With rev-vdW-DF2, we obtain for the band of the Si-O stretch of OH bonded to Hf and Si (one mode per cell) at the reacting site after the step O-HfBr3* + H2S → O-HfBr2(SH)* + HBr (earlier: HfBr4 binds at O-H and loses Br as HBr) on α-cristobalite SiO2(101) slab bearing 4.9 single silanols (≡Si-OH) per square nanometer of surface (1.6 nm² cell) (remark: the product may have lower forms) a mean bond distance of the stretching bonds of 1.691 Å.